Q: What does HISS give for a near-interface C dangling bond with three Si back-bonds at SiO2 on both polar faces of 4H-SiC, in model 4 (1.0 Å from the SiO2/4H-SiC(000-1) C-face interface (interface 2), on the 4H-SiC side) (remark: one site in one model; one charge is only metastable; the same calculation in HSE06 failed its lab check)?
A: The (+1/0) charge transition level above the VBM of 4H-SiC is -0.17 eV.